compound, symmetry, method, remark, enthalpy of formation [eV atom⁻¹], measured
Cd4SSeTe2, #156, HSE06 hybrid DFT, -, -0.65, -
Ba2BN2Cl, #166, SG4, -, -1.42, -
AgYSSe, #160, DFT (PBEsol), -, -1.24, -
ScAu4Zn3, #123, N12, -, -0.36, -
HfNb2MoO6, R3, DFT (PBEsol), -, -2.27, -
Ti3VGa2N2, #156, MACE-MPA-0 (machine-learned potential), -, -1.11, -
CdGaAlSSe3, #1, r2SCAN meta-GGA, -, -0.90, -
LuHfN, #187, DFT-LDA, -, -1.40, -
Hf2InO, #160, r2SCAN meta-GGA, -, -1.32, -
CsKRbBiF6, #146, DFT (PBEsol), -, -2.66, -
Sc4TiC4, #87, HSE06 hybrid DFT, doubtful: it includes the strain energy of another functional's geometry, -0.51, -
tricopper silicide, #123, HSE06 hybrid DFT, -, -0.03, Cu3Si (phase not stated): formation enthalpy = -13.6 kJ/mol
NiTaF6, #225, r2SCAN+rVV10, doubtful, -2.83, -
SrCu2SiAs, I4mm, optB88-vdW, -, -0.50, -
YCu4Zn2, #139, r2SCAN+rVV10, -, -0.24, -
PtRh3, Pmm2, BEEF-vdW, -, 0.05, -